First-principles data

Crystal, Space group, System, Functional, Remark, E_f [eV]
monoclinic Pb3Mg2S5, C2/m, "neutral Pb vacancy (site 2 of 2), 40-atom supercell, elemental reference states", AM05, doubtful: it includes the strain energy of another functional's geometry, 2.01
CaZn, Cmcm, "neutral Zn vacancy, 24-atom cell, Ca-rich", DFT-HSE06, doubtful: it includes the strain energy of another functional's geometry, 0.29